r2SCAN+rVV10 predicts that the reaction O-HfCl3* + H2S → O-HfCl2(SH)* + HCl (co-reactant's ligand exchange; following O-H* + HfCl4 → O-HfCl3* + HCl; the grafted Hf is bonded to one O and one OH of the surface) on α-cristobalite SiO2(101) with 4.9 single silanols per nm² (1.63 nm² cell) (remark: the saddle covers only part of the step; the saddle may be that of another motion) has a Hf-S distance at the transition state (a bond that the reaction forms) of 2.49 Å, a H-O distance at the transition state (a bond that the reaction forms) of 0.99 Å, a H-Cl distance at the transition state (a bond that the reaction forms) of 1.60 Å, a S-H distance at the transition state (a bond that the reaction breaks) of 2.40 Å, a O-H distance at the transition state (a bond that the reaction breaks) of 1.15 Å and a Hf-Cl distance at the transition state (a bond that the reaction breaks) of 2.63 Å.